Compound; System; Functional; Remark; Result
rutile TiO2 with 2 Sc for Ti and 2 interstitial H in 8 formula units; lowest arrangement found, stress-free, space group P1, the ideal rutile cell's axes a ≤ b; r2SCAN+rVV10; "this method missed its lab check; undoped rutile TiO2 comes out much too soft"; "soft-mode wavenumber along a 120 1/cm; polar soft-mode frequency ω_SM along b 209 1/cm; soft phonon frequency for polarization along c 278 1/cm; soft-mode fraction of the ionic dielectric constant along a 0.16; fraction of the b-axis ionic permittivity due to the soft mode 0.22; soft-mode fraction of the ionic dielectric constant along c 0.22"
organosilicate glass (SiCOH) with one methyl group to three Si (modelled as Si30C10O55H30); reaction Si-CH3 + HF → Si-F + CH4 of one molecule with one Si-CH3 bond, at one 1.83 Å bond picked for a low product, with the attacked Si bonded to 3 O and 1 C, and the leaving C to 3 H and 1 Si at angles of 110°, 111° and 112° to the bond, at the transition state; r2SCAN+rVV10; the glass is a bond-switching model; "net atomic charge on the attacked Si (Bader) 3.20 e; AIM charge on the departing carbon atom -0.71 e; Bader charge on the F atom of the molecule -0.79 e; Bader charge of the transferred hydrogen 0.50 e"
aluminum–argon neutral-atom pair in isolation; lowest state identified, negative values mean the argon end is negative; scalar-relativistic r2SCAN; -; "dipole moment μ at an interatomic distance of 0.4 Å -0.92 D; dipole moment μ at an interatomic distance of 0.45 Å -0.52 D; dipole moment μ at an interatomic distance of 0.5 Å -0.74 D; dipole moment μ at an interatomic distance of 0.6 Å 1.89 D; dipole moment μ at an interatomic distance of 0.7 Å 2.51 D; dipole moment μ at an interatomic distance of 0.8 Å 2.89 D"
the Σ13 (431)[-111] symmetric tilt grain boundary in fcc Rh; -; RPBE; "not checked against measurements; the work of separation may be too high"; work of separation into two free surfaces 2.93 J m⁻²
disordered RuO2 layer on Ru(0001), with 3.8 OH per nm² (a model of ruthenium's native oxide); "reaction Ru(tmm)(CO)3 → Ru(tmm)(CO)2* + CO (Ru(tmm)(CO)3 = tricarbonyl(trimethylenemethane)ruthenium) at a full inhibitor layer of acetic acid (bound by AcOH + OH* → C2H3O2* + H2O; 3.8 per nm²), 1.57 nm² cell"; optB88-vdW//r2SCAN+rVV10; "not checked against measurements; its electronic state is in doubt; one patch of a glass that a learned potential made"; ΔE_r for non-interacting reactants going to non-interacting products 0.61 eV
pseudomorphic Pt overlayer on V(110); θ = 1 ML; r2SCAN+rVV10; the slab's magnetism may be an artefact; "WF 4.56 eV; shortest bond from the contact layer to a substrate V atom 2.61 Å; Bader charge per atom in the first layer -0.49 e; magnitude of the topmost atomic layer's Hirshfeld magnetic moment per atom (spin only) 0.00 μB; first moment of the top layer's d-projected DOS relative to E_F -3.22 eV"
reaction of HF2⁻ with the SiGe oxide model cluster Ge(OH)2F-OSiH3 in water that breaks the Ge–O bond; 3 additional explicit H₂O, etchant at 1 mol L⁻¹, associative reaction path; LC-ωPBE-D3(BJ)/SMD//B3LYP-D4; this method missed its lab check; "ΔG(isolated reactants → Ge–O cleavage TS4) at 25 °C 13.6 kJ mol⁻¹; Gibbs free energy of the product complex relative to the separated reactants at 25 °C -7.0 kJ mol⁻¹"
an O vacancy in a stack of amorphous SiO2 between Pt(111) electrodes; 3.8 Å from the electrode's outer plane at interface 1, in the amorphous SiO2, at a site bonded to 2 Si, 9.9×10¹³ per cm²; LAK; "one site in one model; includes a wider rearrangement of the stack; run without spin; only its sign was checked against measurements"; electron barrier shift (positive for an increase in effective work function) 0.02 eV